Computed values

Mn4Co3Ge [P-6m2]
functional: r2SCAN
E_form: -0.01 eV atom⁻¹

AlCrO4F [P4/n]
functional: r2SCAN+rVV10
E_form: -2.52 eV atom⁻¹